DFT results

PBEsol+DMFT predicts that substitutional As on the P site (AsP) in Ca1 P2 Rh2 (space group I4/mmm, no. 139) (dopant: As, 25%) has a largest local d moment surviving at long times in the paramagnet of 0.080 μB and a maximum instantaneous local moment of a d shell of 1.167 μB.